Simulation summary

We ran LDA on SnSi₄C (Imm2) (P = 8 GPa) (remark: without LO-TO splitting) and found that its maximum zone-center phonon frequency (no LO-TO splitting) is 611 1/cm.

When ordered MgS₀.₂₅Se₀.₇₅ (Pm3̄m) is calculated with PET-OMAD-S (machine-learned potential), the mean κ_lat (T = 300 K) is 9.302 W m-1 K-1 and the average lattice thermal conductivity of the isotopically pure crystal at 300 K is 9.487 W m-1 K-1.

When Ba₂LaZrO₆ (C2/m) (-0.8% strain applied along the [010] axis) is calculated with optB86b-vdW, the electronic density of states near the Fermi level (within about 0.2 eV) is 1.065 states/eV per atom.

When ordered Sn₀.₁₂₅Ge₀.₁₂₅Si₀.₇₅ (Pm) ([100], [001] shear strain component = +2.25%) is calculated with r2SCAN, the strain energy is 1.599 meV per atom and the tangential stress is 1.034 GPa.